DFT results

DFT (PBE) run on TiTaFe4 (P3m1) finished: lattice parameter a = 4.768 Å, unit-cell edge length c = 7.819 Å
DFT (PBEsol) run on TaNb5C6 (R32) finished: average DOS within approximately ±0.4 eV of the Fermi level = 0.425 states/eV per atom
DD-r²SCANH run on CaB4O7 (Cmcm, orthorhombic), +1.2% isotropic strain within the (001) plane finished: theoretical VBM–CBM gap = 10.32 eV
SCAN run on GaAlNBi (Pmn21, orthorhombic) finished: average DOS within approximately ±0.2 eV of the Fermi level = 0.291 states/eV per atom
PET-OMat-S (machine-learned potential) run on TiCoPtZn (F-43m, cubic) (remark: not the ground state) finished: isotropic shear modulus μ (Hill approximation) = 39.17 GPa, Hill Young's modulus E_H = 109.2 GPa, second-order elastic constant C11 = 184.2 GPa, second-order elastic constant C12 = 166.8 GPa, second-order elastic constant C44 = 93.07 GPa, Hill-averaged Poisson ratio = 0.395
rVV10 run on Cr2MoSe4Te2 (P3m1, trigonal), under 1.5 GPa pressure (remark: not the ground state; doubtful) finished: average volume per atom = 21.7 Å^3/atom
HSE06+D3 run on C6H2Ga2Cl2O4 (P-1, triclinic), +1.6% [100] uniaxial strain finished: lattice parameter a = 4.833 Å, b-axis lattice constant = 6.120 Å, unit-cell edge length c = 7.623 Å, D_calc = 2.705 g/cc, average nearest-neighbor distance = 1.437 Å, distance from chlorine to the closest atom in its first coordination shell = 2.123 Å
SCAN run on HgCd4S3Se2 (Imm2, orthorhombic) finished: theoretical minimum direct energy gap = 0.784 eV
OFR2 run on Fe5PtPdNi (Amm2, orthorhombic) finished: average DOS within approximately ±0.2 eV of the Fermi level = 0.764 states/eV per atom, near-E_F spin polarization = -57.59 %, maximum spin magnetic moment on a single atom = 2.770 Bohr magnetons
SevenNet-0 (machine-learned potential) run on CoIrAgCu (Pmm2) finished: isotropic shear modulus μ (Hill approximation) = 36.16 GPa, Hill Young's modulus E_H = 100.9 GPa, Hill-averaged Poisson ratio = 0.395, polycrystalline longitudinal elastic wave velocity v_l = 4.057 km s⁻¹, polycrystalline shear wave velocity = 1.690 km s⁻¹, Debye temperature derived from elastic moduli = 237.0 K
DFT (r2SCAN) run on Lu2TaN3O (Immm, orthorhombic) finished: harmonic mean of the directional hole effective masses = 0.277 m₀
DFT (LDA) run on MoNi2Ag (P4/mmm, tetragonal), cell parameters taken from MoNi2Zn finished: theoretical VBM–CBM gap = 0.00 eV
DFT (r2SCAN) run on EuZn (Pnma, orthorhombic), cell parameters taken from EuAg finished: average DOS within approximately ±0.4 eV of the Fermi level = 2.002 states/eV per atom, near-E_F spin polarization = 70.98 %, isotropic shear modulus μ (Hill approximation) = 10.80 GPa, Hill Young's modulus E_H = 28.46 GPa, maximum spin magnetic moment on a single atom = 6.989 Bohr magnetons, Hill-averaged Poisson ratio = 0.318
hybrid DFT (HSE06) run on Ag2MnGeS4 (I-4, tetragonal), spin-parallel state finished: maximum spin magnetic moment on a single atom = 4.391 Bohr magnetons
rev-vdW-DF2 run on Nb2SnReSe8 (Cm, monoclinic) (remark: doubtful: the average over energy may be far from the value at the Fermi level itself, and can even change the other way) finished: average DOS within approximately ±0.4 eV of the Fermi level = 0.421 states/eV per atom
DFT (r2SCAN) run on MnIrCoAl (P4/nmm, tetragonal), +2.4% strain along [001], no Poisson relaxation finished: magnetic moment per atom = 1.21 μ_B/atom